First-principles data

formula & theory & remark & work of separation [J/m²] & contact potential [eV] \\
\hline
Pnma Pd3B(110) on I41md NbAs(001) & r²SCAN+rVV10 & the work of separation and contact potential missed their lab checks & 2.31 & 0.44 \\